{"compound": "C4H5N3O2", "space_group": "P1", "system": "at 4 GPa", "method": "sX-LDA", "computed minimum direct band gap [eV]": 2.529}
{"compound": "stannite Cu2ZnSiTe4", "space_group": "I-42m", "system": "-3% biaxial strain in the (110) plane", "method": "GW (G₀W₀@r²SCAN)", "computed minimum direct band gap [eV]": 0.802, "experiment": "unstrained Cu2ZnSiTe4 (tetragonal, I-42m): band gap = 1.47 eV"}
{"compound": "HfZr2SiO8", "space_group": "Immm", "method": "HSE06@PBE", "computed minimum direct band gap [eV]": 4.391}
{"compound": "alpha-trilithium nitride", "system": "ε_biax = -2.4% in the (0001) plane", "method": "DFT (PBEsol)", "computed minimum direct band gap [eV]": 1.311}